Computed values

VPt4Pd2 in C2/m
functional: SevenNet-0 (machine-learned potential)
softest optical mode frequency at q = 0 (negative if unstable): 61.61 cm⁻¹

Cs5AuBr4 (001) surface in I4/mmm, 18.0 Å film
functional: HSE12
valence band maximum below the vacuum level: 5.00 eV

BaZrGeO5 in C2/c, Sb substituting for Ge, 1 in 4
functional: DFT (r2SCAN)
substitution energy E_sub: 2.81 eV

PdCu2Sn4 in R-3m, (10-11) surface, 11.0 Å film
functional: DFT (LDA)
γ_surf: 0.99 J m⁻²

Ag3Ni3TeO8 in C2/m, neutral O vacancy (next to 2 Ni and 1 Te), 30-atom cell, from the pure elements
functional: hybrid DFT (HSE06)
remark: doubtful: it includes the strain energy of another functional's geometry
formation energy: 1.96 eV

Y8Sn5Bi in I-4, neutral Y vacancy (site 1 of 2), 28-atom cell
functional: r2SCAN+SOC
near-Fermi-level density of states (DOS, window half-width ≈ 0.4 eV): 0.347 states/eV per atom

Fe3PtNi8 in P2/m, neutral Pt on the Ni site (site 5 of 5), 24-atom cell, from the pure elements
functional: MACE-MPA-0 (machine-learned potential)
formation energy: 0.01 eV

Ta3C2 in R-3c
functional: HSE03
calculated band gap: 0.00 eV

Ni5SiSe2, neutral Se vacancy in a sheet, 32-atom cell
functional: r2SCAN+rVV10
calculated energy of the lowest unoccupied state relative to the highest occupied state: 0.000 eV

Mo2SSeTe2 in Cm, 2D sheet, 2 layers
functional: rVV10
hole effective mass (harmonic mean over directions): 2.174 m₀

Ba4GeBr4 in C2/m, neutral Ge on the Br site (5-fold site), 27-atom cell
functional: TM
remark: doubtful
net μ_spin per cell: 0.000 μB
largest on-site spin moment: 0.082 μB

Mg4Pd3 in R-3, neutral Mg vacancy (next to 7 Mg and 7 Pd), 28-atom cell
functional: DFT (r2SCAN)
maximum host-atom displacement: 2.646 Å